Calculated properties

TiWBSe [P-6m2], neutral Ti vacancy, 32-atom supercell; GGA-PBEsol; density of states within about 0.4 eV of the Fermi level 0.364 states/eV per atom
TiNbAlC [P-3m1]; LAK; density of states within about 0.4 eV of the Fermi level 0.312 states/eV per atom
BAlAsSb [Pmm2]; GGA-PBE; density of states within about 0.4 eV of the Fermi level 0.101 states/eV per atom
CoNiCu2 [P4mm], biaxially strained by -3.6% in the (001) plane; GGA-PBEsol; density of states within about 0.4 eV of the Fermi level 0.794 states/eV per atom; spin polarisation near the Fermi level -47.03 %; largest spin moment on one atom 1.508 μB